{"formula": "TiN(111), with a full layer of O in the places of the next N, and H on one O in three", "case": "isopropoxodimethylaluminium adsorbed, 0.93 nm² cell, gas at 10 Pa", "xc": "transition-state theory on r2SCAN+rVV10", "remark": "not checked against measurements", "log10 of the equilibrium fractional coverage by the intact molecule, ignoring reactions (250 °C)": -7.8}
{"formula": "the gas-phase dissociative ionization e⁻ + SiH2(PH3) → SiH2⁺ + PH3 + 2 e⁻", "xc": "PBE0-D3(BJ)//ωB97X-D3(BJ)", "remark": "not checked against measurements", "thermochemical threshold energy at 0 K [eV]": 10.15}
{"formula": "pristine molybdenum (110) substrate", "case": "Hf atom (bonded to 4 F, and to Mo of the surface) of intact adsorbed HfF4, coverage = 0.89/nm2", "xc": "r2SCAN on r2SCAN+rVV10 geometries", "Bader charge of Hf (ground state) [e]": 2.23, "Bader charge of Hf (with the core hole, counting its charge) [e]": 1.90, "adsorbate's gain of Bader electrons with the core hole (which overstates the charge transfer)": 1.19}
{"formula": "zircon-type HfSiO₄", "case": "N–H complex (N_O–Hᵢ), charge +1, spin 1/2, about C1 symmetry, nucleus: O with 1 Si at 1.64 Å and 2 Hf at 2.12 to 2.31 Å, 2.77 Å from the atom with the most spin", "xc": "hybrid DFT (HSE06)", "remark": "this charge is never the stable one", "isotropic ¹⁷O hyperfine coupling a [MHz]": -5.99, "axial ¹⁷O hyperfine coupling b (A∥ = a + 2b) [MHz]": -4.72, "net spin on the atom (in its Voronoi cell) [electrons]": 0.025, "net s spin on the atom (in its PAW sphere) [electrons]": 0.001, "net p spin on the atom (in its PAW sphere) [electrons]": 0.022}
{"formula": "gaseous Mo(OMe)3", "case": "name: trimethoxomolybdenum", "xc": "B2GP-PLYP-D3(BJ)//ωB97X-D3(BJ)", "electronic energy of the doublet relative to the quartet [eV]": 0.38}
{"formula": "H-covered Si(001)-2×1", "case": "reaction BCl3(g) + H* → BCl2* + HCl(g) (exchange with a surface group; the two bonds swap partners) at a surface Ge atom next to Ge, 2.36 nm² cell", "xc": "transition-state theory on HSE06-D3(BJ)//r2SCAN+rVV10", "remark": "not checked against measurements", "log10 of the rate constant of crossing the barrier in s⁻¹ (from the adsorbed state, 800 °C)": 6.1, "log10 of the rate constant of crossing the barrier in s⁻¹ (from the adsorbed state, 1000 °C)": 7.1}
{"formula": "a-In–Ga–Zn–O with cation ratio In:Ga:Zn = 2:1:3", "case": "Zn atom (bonded to 5 O; 3.28 Å from the defect) at an O vacancy holding one H (charge +1; as H on metal; the missing O was bonded to 1 In, 1 Ga and 2 Zn; nearest metals Ga at 1.8 Å, Zn at 2.0 Å, Zn at 2.4 Å, In at 2.6 Å and Zn at 3.5 Å)", "xc": "HSE06 on r2SCAN geometries", "remark": "such values missed their lab check; a learned potential made the glass", "quadrupole coupling C_Q of ⁶⁷Zn [MHz]": 30.3}
{"formula": "two-atom system of uncharged Cr and Zn in free space", "case": "lowest state found, referenced to the free atoms", "xc": "scalar-relativistic ωB97M-V", "remark": "not checked against measurements", "interaction energy (2 Å apart) [eV]": 1.372, "interaction energy (2.2 Å apart) [eV]": 0.390, "interaction energy (2.4 Å apart) [eV]": -0.031}